With r2SCAN+rVV10, we obtain for triclinic C24H20I2N4O10 in #2 a density of states effective mass for electrons of 7.1 m_e, a Nc at 300 K of 4.8e+20 cm⁻³, an energy separation to the next conduction band of 0.03 eV, a hole eff. mass of 1.4 m_e, a density of states effective mass of holes of 5.9 m_e and a Nv at 300 K of 3.6e+20 cm⁻³.
Calculations on C12H10Cl2N2S2 in P21/c with r2SCAN+rVV10 yield a density of states effective mass for electrons of 3.7 m_e, a Nc at 300 K of 1.8e+20 cm⁻³, an energy separation to the next conduction band of 0.00 eV, a hole eff. mass of 5.2 m_e, a density of states effective mass of holes of 8.7 m_e and a Nv at 300 K of 6.4e+20 cm⁻³.